{"compound": "C", "space_group": "R-3m, rhombohedral", "method": "DFT-LDA", "ΔE relative to P63/mmc [meV atom⁻¹]": 4.59}